First-principles data

r²SCAN gives orthorhombic HfRhNiCu [Pmmm] (-0.8% biaxial strain in the (001) plane) (remark: without LO-TO splitting) a highest phonon wavenumber at q = 0 (without LO–TO splitting) of 241 cm⁻¹. BLYP+D3(BJ)+SOC gives cubic NaCdIrH$_{6}$ [F-43m] a lowest zone-center optical phonon frequency (negative if imaginary) of 79.86 cm⁻¹. GGA-PBEsol predicts that rhombohedral CaNbP$_{2}$ [R-3m] has a cell volume per atom of 18.7 A^3/atom. GGA-PBEsol gives tetragonal MgGa$_{2}$GeN$_{4}$ [I-4] a formation energy from the elements of -0.63 eV/atom.